| Compound | System | Theory | Remark | Vertical transition energy for radiative electron capture, initial charge state +1 [eV] |
|---|---|---|---|---|
| m-hafnium oxide | Co(Hf), M_tot = 2 μ_B at q = +1, M_tot = 3 μ_B at q = 0, metastable state at q = 0 | HISS | the same atoms are lower as another defect; the spin is unsure; a lower electronic state was found; such values missed their lab check | 4.35 |